First-principles data

Task: estimate the r²SCAN result for a Si dangling bond (backed by three Si, a centre of the Pb family) near the interface of SiO2/Si(001) (0.9 Å into the Si from interface 1, total charge 0, reaction: Si-H + H′2 → Si-H′ + HH′) (remark: one path at one site in one model; only H's modes are counted; the same calculation in HSE06 missed its lab check).
Answer: zero-point correction to the forward barrier (with hydrogen) -0.018 eV, zero-point correction to the forward barrier (with deuterium) -0.013 eV, zero-point correction to the reverse barrier (with hydrogen) -0.034 eV, zero-point correction to the reverse barrier (with deuterium) -0.024 eV, zero-point correction to the reaction energy (with hydrogen) 0.016 eV and zero-point correction to the reaction energy (with deuterium) 0.012 eV

Q: What does r²SCAN give for a gallium dangling bond back-bonded to three nitrogen atoms near the interface of SiO2 on polar Al0.25Ga0.75N faces (0.6 Å into the Al0.25Ga0.75N from interface 1, the metal face, (0001), of Al0.25Ga0.75N against SiO2, total charge 0, reaction: among the atoms of Ga• + HF, a step that breaks F-H and forms Al-F and O-H) (remark: one path at one site in one model; a more direct path may be much lower; an end point may not be fully relaxed; a doubtful saddle; no saddle lies above both ends; more than one step, with one saddle converged; the path dips below its end; only H's modes are counted; not checked against measurements)?
A: The zero-point correction to the forward barrier (with hydrogen) is 0.000 eV, the zero-point correction to the forward barrier (with deuterium) is 0.000 eV, the zero-point correction to the reverse barrier (with hydrogen) is -0.005 eV, the zero-point correction to the reverse barrier (with deuterium) is -0.004 eV, the zero-point correction to the reaction energy (with hydrogen) is 0.005 eV and the zero-point correction to the reaction energy (with deuterium) is 0.004 eV.

Q: What does r²SCAN give for the •Ge≡Ge3 defect near the HfO2/Ge(001) interface (0.6 Å into the Ge from interface 1, the upper (001) face of Ge against HfO2, total charge 0, reaction: Ge• + H2O → Ge-OH + H) (remark: one path at one site in one model; the released atom ends up bonded, not free; only H's modes are counted; not checked against measurements)?
A: The zero-point correction to the forward barrier (with hydrogen) is -0.152 eV, the zero-point correction to the forward barrier (with deuterium) is -0.107 eV, the zero-point correction to the reverse barrier (with hydrogen) is -0.127 eV, the zero-point correction to the reverse barrier (with deuterium) is -0.090 eV, the zero-point correction to the reaction energy (with hydrogen) is -0.025 eV and the zero-point correction to the reaction energy (with deuterium) is -0.018 eV.

Q: What does r²SCAN give for oxygen vacancy near the a-La2O3/a-HfO2 interface (0.5 Å into the amorphous La2O3 from interface 1, total charge +2, reaction: among the atoms of H in the O vacancy + H on a nearby anion, a step that breaks La-O, La-O, La-O, La-O, La-H, Hf-O, Hf-H and O-H and forms La-H, La-O, La-O, La-O, La-H, La-H, O-H, Hf-O and Hf-H) (remark: one path at one site in one model; a more direct path may be much lower; may include a change elsewhere in the stack; the reactants have a lower arrangement; only H's modes are counted; not checked against measurements)?
A: The zero-point correction to the forward barrier (with hydrogen) is -0.110 eV, the zero-point correction to the forward barrier (with deuterium) is -0.078 eV, the zero-point correction to the reverse barrier (with hydrogen) is -0.108 eV, the zero-point correction to the reverse barrier (with deuterium) is -0.077 eV, the zero-point correction to the reaction energy (with hydrogen) is -0.001 eV and the zero-point correction to the reaction energy (with deuterium) is -0.001 eV.

Task: estimate the rev-vdW-DF2 result for the reaction Ta(HN(CH3)2)(N(CH3)2)4N* → Ta(N(CH3)2)4N* + HN(CH3)2* on N-terminated ε-TaN(10-11).
Answer: zero-point correction to the forward barrier 0.01 eV

Task: estimate the r²SCAN result for V_O near the SiO2/GaN interface on the polar faces of GaN (2.8 Å into the amorphous SiO2 from interface 2, the N face, (000-1), of GaN against SiO2, total charge 0, reaction: Si-Si + H2 → Si-H + H-Si) (remark: one path at one site in one model; only H's modes are counted; not checked against measurements).
Answer: zero-point correction to the forward barrier (with hydrogen) 0.058 eV, zero-point correction to the forward barrier (with deuterium) 0.041 eV, zero-point correction to the reverse barrier (with hydrogen) -0.108 eV, zero-point correction to the reverse barrier (with deuterium) -0.076 eV, zero-point correction to the reaction energy (with hydrogen) 0.166 eV and zero-point correction to the reaction energy (with deuterium) 0.117 eV

Task: estimate the r²SCAN result for a Si dangling bond (backed by two Si and one Ge, a centre of the Pb family) near the interface of SiO2/Si0.5Ge0.5(001) strained to Si (0.9 Å into the Si0.5Ge0.5 from interface 1, total charge 0, reaction: Si• + HCl → Si-Cl + H) (remark: one path at one site in one model; a route with other bond changes is lower; the released atom ends up bonded, not free; the products have a lower arrangement; only H's modes are counted; not checked against measurements).
Answer: zero-point correction to the forward barrier (with hydrogen) -0.161 eV, zero-point correction to the forward barrier (with deuterium) -0.114 eV, zero-point correction to the reverse barrier (with hydrogen) -0.148 eV, zero-point correction to the reverse barrier (with deuterium) -0.105 eV, zero-point correction to the reaction energy (with hydrogen) -0.013 eV and zero-point correction to the reaction energy (with deuterium) -0.009 eV

Task: estimate the r²SCAN result for a regular O atom near the interface of amorphous SiO2 on β-Ga2O3(-201) (0.4 Å into the amorphous SiO2 from interface 1, total charge +1, reaction: O-H → H on another O, sought towards the channel's middle) (remark: one path at one site in one model; the reactants have a lower arrangement; only H's modes are counted, with one too many at the saddle; not checked against measurements).
Answer: zero-point correction to the forward barrier (with hydrogen) -0.099 eV, zero-point correction to the forward barrier (with deuterium) -0.070 eV, zero-point correction to the reverse barrier (with hydrogen) -0.120 eV, zero-point correction to the reverse barrier (with deuterium) -0.085 eV, zero-point correction to the reaction energy (with hydrogen) 0.021 eV and zero-point correction to the reaction energy (with deuterium) 0.015 eV